Simulation summary

r2SCAN run on LuZnSn2 [No. 129] finished: B_0 = 70 GPa
HSE06 run on silver hexathiohypodiphosphate (Ag2PS3) [No. 162] finished: calculated E_g^dir = 2.17 eV
r2SCAN run on EuRhPd [No. 91] finished: B_0 = 119 GPa
r2SCAN+rVV10 run on SrNi3O6 [Cm] finished: net magnetic moment μ = 0.00 Bohr magnetons per atom